| Formula | Case | Functional | Remark | log10 of the net rate per site in s⁻¹ at 150 °C, for this reaction in the absence of competing ones | log10 of the net rate per site in s⁻¹ at 250 °C, for this reaction in the absence of competing ones | log10 of the net rate per site in s⁻¹ at 350 °C, for this reaction in the absence of competing ones |
|---|---|---|---|---|---|---|
| OH-terminated amorphous HfO2 (6.7 OH nm⁻²) | reaction O-[C2H6ClSi]* + Hf(NMe2)4 → O-Hf(NMe2)3* + [C2H6ClSi]NMe2 (Hf(NMe2)4 = tetrakis(dimethylamido)hafnium) at a full inhibitor layer of dichlorodimethylsilane (bound by SiMe2Cl2 + H* → SiC2H6Cl* + HCl; 3.3 per nm²), less one molecule per cell,, surface cell area 1.19 nm², p = 10 Pa | transition-state theory on optB88-vdW//r²SCAN+rVV10 | not checked against measurements; an unconfirmed saddle; one patch of a glass that a learned potential made; with estimated vibrations | -16.1 | -14.3 | -13.0 |